## GaAs, gallium-hydrogen pair (Ga_As–H_i), charge 0, spin 1/2, about Cs symmetry, nucleus: As with 4 Ga at 2.43 to 2.46 Å, 3.87 Å from the atom with the most spin
r2SCAN on HSE06 geometries results
remark: the isotropic part lacks core polarization; in a test radical the isotropic part was over 25% off the all-electron value
⁷⁵As isotropic hyperfine coupling constant a_iso: 47.8 MHz
⁷⁵As anisotropic hyperfine constant b (A∥ = a + 2b): 23.2 MHz

## alpha-quartz SiO2 in P3_221, arsenic-zirconium pair (As_Si–Zr_Si), charge 0, spin 1/2, about C1 symmetry, nucleus: As with 4 O at 1.72 to 1.86 Å, part of the defect and with the most spin
PBEsol on HSE06 geometries results
remark: this charge is never the stable one; the isotropic part lacks core polarization; in a test radical the isotropic part was over 25% off the all-electron value
⁷⁵As isotropic hyperfine coupling constant a_iso: 3760 MHz
⁷⁵As anisotropic hyperfine constant b (A∥ = a + 2b): 85.7 MHz

## GaN, arsenic-manganese pair (As_N–Mn_Ga), charge +1, spin 3/2, about Cs symmetry, nucleus: As with 1 Mn at 2.28 Å and 3 Ga at 2.30 to 2.31 Å, part of the defect, 2.28 Å from the atom with the most spin
PBEsol on HSE06 geometries results
remark: the isotropic part lacks core polarization; in a test radical the isotropic part was over 25% off the all-electron value
⁷⁵As isotropic hyperfine coupling constant a_iso: -25.2 MHz
⁷⁵As anisotropic hyperfine constant b (A∥ = a + 2b): -14.4 MHz

## 4H-SiC, arsenic-magnesium pair (As_Si–Mg_Si), 4H polytype, charge 0, spin 1/2, on the quasi-cubic site of Si and the quasi-cubic site of Si, about C1 symmetry, nucleus: As with 4 C at 1.86 to 1.93 Å, part of the defect, 5.01 Å from the atom with the most spin
DD-PBE0 on HSE06 geometries results
remark: the isotropic part lacks core polarization
⁷⁵As isotropic hyperfine coupling constant a_iso: 0.59 MHz
⁷⁵As anisotropic hyperfine constant b (A∥ = a + 2b): 1.34 MHz